Computed values

r²SCAN+rVV10 run on Mn diffusion along the coincidence interface of Cu(111) with two sheets of 2H-MoS2, matched at 19:12 surface cells, rotated by 6.6°, MoS2 strained by -0.2% and -0.2% (remark: the same calculation in r2SCAN missed its lab check; an idealized interface) finished: migration energy of the substitutional manganese–copper vacancy complex along [-101] = 0.89 eV, migration energy of the substitutional manganese–copper vacancy complex along [1-21] = 0.89 eV, barrier to manganese migration by an interstitial or interstitialcy mechanism along [-101] = 1.06 eV, barrier to manganese migration by an interstitial or interstitialcy mechanism along [1-21] = 1.06 eV